Simulation summary

hexagonal KScO2 in P6_3/mmc, No. 194
functional: DD-RSH-CAM
calculated band gap E_g: 7.21 eV

tetragonal ScCo2Al2 in I4/mmm, No. 139
functional: WC
density of states within about 0.4 eV of the Fermi energy: 0.661 states/eV per atom

Cu2C2N2SeS in P3m1, 1 + 1 superlattice
functional: MACE-MPA-0 (machine-learned potential)
volume per atom: 18.9 Å³/atom

RhPtAg in P2/m, 1 + 1 superlattice
functional: r²SCAN
compression modulus: 199 GPa

tetragonal Zn2VSe2S2 in P-4, No. 81, superlattice with a 2 + 2 repeat
functional: r²SCAN
R(589 nm): 22.13 %
index of refraction at 589 nm: 2.716
589 nm extinction coefficient: 0.376
index of refraction at 193 nm: 2.061
193 nm extinction coefficient: 1.081

ZrSnS2TeSe in Pm, 2 + 2 superlattice
functional: LDA
remark: doubtful: it includes the strain energy of another functional's geometry
formation energy per atom: -0.84 eV/atom

tetragonal TaNbWAl in P4mm, No. 99, superlattice with a 1 + 1 repeat
functional: MS-B86bl
density of states within about 0.4 eV of the Fermi energy: 0.631 states/eV per atom

MoWCr4 in Pmma, 2 + 2 superlattice
functional: optPBE-vdW
volume per atom: 13.2 Å³/atom

tetragonal CaPd2GeSi in I4mm, No. 107
functional: optB88-vdW
remark: doubtful: it includes the strain energy of another functional's geometry
formation energy per atom: -0.67 eV/atom

monoclinic CuAgAlFeS4 in P2, No. 3, superlattice with a 2 + 2 repeat
functional: PBEsol
remark: not the ground state
total magnetic moment per atom: 0.56 μB/atom

tetragonal RuCoCuAl in P4mm, No. 99
functional: PBEsol
total magnetic moment per atom: 0.40 μB/atom

orthorhombic RbKNb2O6 in Amm2, No. 38, superlattice with a 1 + 1 repeat
functional: SevenNet-l3i5 (machine-learned potential)
compression modulus: 93 GPa

monoclinic TiIr2 in C2/m, No. 12
functional: vdW-DF2
density of states within about 0.4 eV of the Fermi energy: 0.641 states/eV per atom

NaAlTe2 in P-3m1
functional: r²SCAN
formation energy per atom: -0.76 eV/atom

monoclinic Li3AgH4Se4 in P2, No. 3
functional: HSE06
volume per atom: 19.0 Å³/atom

hexagonal YSiGe in P6/mmm, No. 191, superlattice with a 3 + 3 repeat
functional: HSE06
calculated band gap E_g: 0.00 eV

orthorhombic Hf2CoPd in Amm2, No. 38
functional: PET-OMat-S (machine-learned potential)
compression modulus: 152 GPa

CuSiAsTe in R3m
functional: PET-OMat-S (machine-learned potential)
G_Hill: 18.54 GPa
isotropic Young's modulus in the Voigt–Reuss–Hill (VRH) scheme: 50.37 GPa
single-crystal elastic constant C11: 79.80 GPa
single-crystal elastic constant C12: 55.70 GPa
single-crystal elastic constant C13: 37.48 GPa
single-crystal elastic constant C33: 114.0 GPa

cubic CdAlPd2 in Fm-3m, No. 225
functional: PET-MAD-S 1.6 (machine-learned potential)
volume per atom: 15.7 Å³/atom

Rh2AlGa in Fm-3m, 1 + 1 superlattice
functional: PBEsol
density of states within about 0.4 eV of the Fermi energy: 0.400 states/eV per atom

trigonal YCu3AsP in P-3m1, No. 164, superlattice with a 2 + 2 repeat
functional: SCAN
remark: doubtful: it includes the strain energy of another functional's geometry
formation energy per atom: -0.60 eV/atom

triclinic ScGaNb2O8 in P-1, No. 2, superlattice with a 2 + 2 repeat
functional: r²SCAN
volume per atom: 11.2 Å³/atom

Pd in Im-3m
functional: TPSS
calculated band gap E_g: 0.00 eV
expt.: Pd (Fm-3m): band gap 0 eV (a metal, no gap)

BeMg2SSe2 in Imm2
functional: r²SCAN
volume per atom: 21.8 Å³/atom